First-principles data

## Cd$_4$CaSrSb$_4$ in P-3m1, no. 164
DFT-PBE results
remark: doubtful: it includes the strain energy of another functional's geometry
formation energy referenced to the P-3m1 phases of SrCd$_2$Sb$_2$ and CaCd$_2$Sb$_2$: 1.005 meV atom⁻¹